First-principles data

DFT-r2SCAN predicts that the hcp-Ru (21-31) twin boundary (solute: Ti) (solute in place of Ru, solute density per area 1.07 nm⁻²) has a shortest Ti-Ru distance of 2.49 Å, a Bader charge of the Ti solute of 1.46 e and an expansion normal to the boundary, relative to the clean one of 0.02 Å.

DFT (LDA) predicts that Zn-Ta co-doped wurtzite AlN with 33.3% Zn and 16.7% Ta on the cation sites (zero external stress, random alloy modelled by one Al₂₄Zn₁₆Ta₈N₄₈ SQS) (remark: linear only in small strains) has a longitudinal sound speed along c at open circuit of 6.58 km/s.